{"compound": "SnSSe", "space_group": "R3m", "system": "[11̄00] axis strained uniaxially by -1.6%", "method": "DFT (PBEsol)", "mean strain normal to the load axis [%]": 0.389}
{"compound": "barium ruthenium niobium oxide (Ba₂RuNbO₆)", "space_group": "P4/mmm", "system": "[110] axis strained uniaxially by +1%", "method": "DFT (r2SCAN)", "mean strain normal to the load axis [%]": -0.263}
{"compound": "Ga2InN3", "space_group": "P-3m1", "system": "+1% uniaxial strain along [11-20]", "method": "DFT (PBE)", "mean strain normal to the load axis [%]": -0.254}
{"compound": "Sn₃S₅Se", "space_group": "P3m1", "system": "[0001] axis strained uniaxially by -3%", "method": "PBE+D3(BJ)", "mean strain normal to the load axis [%]": 0.346}
{"compound": "GaAlAsSb", "space_group": "P3m1", "system": "+2.4% uniaxial strain along [1-100]", "method": "DFT (PBE)", "mean strain normal to the load axis [%]": -0.527}
{"compound": "CrCdSTe", "space_group": "P3m1", "system": "[11̄00] axis strained uniaxially by -0.5%", "method": "DFT (PBEsol)", "mean strain normal to the load axis [%]": 0.179}
{"compound": "Mo4InSe8", "space_group": "F-43m", "system": "+1.5% uniaxial strain along [110]", "method": "DFT (PBEsol)", "remark": "doubtful: the cells may differ in a second way, such as a distortion that only some of them made, so their differences needn't come from the stated change", "mean strain normal to the load axis [%]": -0.565}
{"compound": "Al₂CS", "space_group": "R3̄m", "system": "[11̄00] axis strained uniaxially by +1%", "method": "DFT (PBE)", "mean strain normal to the load axis [%]": -0.138}
{"compound": "potassium sodium chromium oxide (K₃NaCr₂O₈)", "space_group": "P3̄m1", "system": "[0001] axis strained uniaxially by +3%", "method": "DFT (PBEsol)", "mean strain normal to the load axis [%]": -0.546}
{"compound": "PZT 50/50", "space_group": "I4mm", "system": "[001] axis strained uniaxially by +1%", "method": "DFT (PBE)", "mean strain normal to the load axis [%]": -0.225}
{"compound": "titanium molybdenum carbide (TiMoC₂)", "space_group": "R3̄m", "system": "[0001] axis strained uniaxially by +1.2%", "method": "DFT (r2SCAN)", "mean strain normal to the load axis [%]": -0.273}
{"compound": "titanium zirconium tin oxide (Ti₂ZrSnO₈)", "space_group": "I4̄", "system": "[001] axis strained uniaxially by +2.4%", "method": "DFT (PBEsol)", "mean strain normal to the load axis [%]": -0.445}
{"compound": "nickel(II) oxide", "space_group": "R3̄m", "system": "[0001] axis strained uniaxially by +2.4%", "method": "DFT (PBEsol)", "mean strain normal to the load axis [%]": -0.908}
{"compound": "BiSb3S3Te3", "space_group": "R3m", "system": "-1% uniaxial strain along [100]", "method": "PBE+D3(BJ)", "mean strain normal to the load axis [%]": 0.339}
{"compound": "indium gallium oxide (InGaO₃)", "space_group": "R3c", "system": "[0001] axis strained uniaxially by +3%", "method": "DFT (PBEsol)", "mean strain normal to the load axis [%]": -0.623}
{"compound": "indium gallium aluminum nitride (In₃GaAl₂N₆)", "space_group": "P3m1", "system": "[11̄00] axis strained uniaxially by -0.75%", "method": "DFT (PBEsol)", "mean strain normal to the load axis [%]": 0.207}
{"compound": "tantalum dioxyfluoride", "space_group": "P4/mmm", "system": "[110] axis strained uniaxially by +0.75%", "method": "DFT (PBEsol)", "mean strain normal to the load axis [%]": -0.261}
{"compound": "Mg6ZnO7", "space_group": "R-3m", "system": "-0.8% uniaxial strain along [0001]", "method": "DFT (PBE)", "mean strain normal to the load axis [%]": 0.139}
{"compound": "strontium chromium nitride (Sr₃CrN₃)", "space_group": "P6₃/m", "system": "[11̄00] axis strained uniaxially by +3%", "method": "DFT (PBE)", "mean strain normal to the load axis [%]": -0.462}
{"compound": "ordered Hg₀.₅Mg₀.₅S", "space_group": "P3m1", "system": "[0001] axis strained uniaxially by +2%", "method": "DFT (PBE)", "mean strain normal to the load axis [%]": -0.579}
{"compound": "ordered Sc₀.₆Al₀.₄N", "space_group": "R3̄m", "system": "[0001] axis strained uniaxially by -0.5%", "method": "DFT (PBEsol)", "mean strain normal to the load axis [%]": 0.083}
{"compound": "BiSb5Te6", "space_group": "P3m1", "system": "+0.5% uniaxial strain along [11-20]", "method": "PBE+D3(BJ)", "mean strain normal to the load axis [%]": -0.176}
{"compound": "Ba₂H₃NO₆", "space_group": "P6̄2m", "system": "[0001] axis strained uniaxially by +2%", "method": "DFT (PBEsol)", "mean strain normal to the load axis [%]": -0.467}
{"compound": "WMoS2Se2", "space_group": "P-6m2", "system": "+1% uniaxial strain along [1-100]", "method": "PBE+D3(BJ)", "mean strain normal to the load axis [%]": -0.170}
{"compound": "Ti-Ta-Co-Cu compound TiTaCo₈Cu₂", "space_group": "R3m", "system": "[0001] axis strained uniaxially by -1%", "method": "DFT (PBEsol)", "mean strain normal to the load axis [%]": 0.304}
{"compound": "In3GaP4", "space_group": "P3m1", "system": "+1% uniaxial strain along [1-100]", "method": "DFT (r2SCAN)", "mean strain normal to the load axis [%]": -0.251}
{"compound": "yttrium(III) chloride", "space_group": "P6₃/m", "system": "[0001] axis strained uniaxially by -1.6%", "method": "DFT (r2SCAN)", "mean strain normal to the load axis [%]": 1.258}
{"compound": "Zn4GeSiO8", "space_group": "I-4", "system": "-0.75% uniaxial strain along [001]", "method": "DFT (PBEsol)", "mean strain normal to the load axis [%]": 0.337}
{"compound": "GaAlBi2", "space_group": "P3m1", "system": "-1.6% uniaxial strain along [0001]", "method": "DFT (PBEsol)", "mean strain normal to the load axis [%]": 0.357}
{"compound": "cobalt zinc telluride (CoZnTe₂)", "space_group": "R3m", "system": "[11̄00] axis strained uniaxially by -3%", "method": "DFT (PBEsol)", "mean strain normal to the load axis [%]": 1.063}
{"compound": "tantalum tungsten molybdenum nitride (TaWMo₂N₄)", "space_group": "P3m1", "system": "[0001] axis strained uniaxially by -0.5%", "method": "DFT (PBEsol)", "mean strain normal to the load axis [%]": 0.120}
{"compound": "wurtzite InAs", "space_group": "P63mc", "system": "+1% uniaxial strain along [1-100]", "method": "DFT (PBE)", "mean strain normal to the load axis [%]": -0.273}